First-principles data

Q: What does ωB97M-V//ωB97X-D3(BJ) give for the gas-phase dissociative ionization e⁻ + CH2SiMe3 → SiMe3 + CH2⁺ + 2 e⁻ (parent molecule: trimethylsilylmethyl radical) (remark: not checked against measurements)?
A: The thermochemical threshold energy at 0 K is 14.71 eV.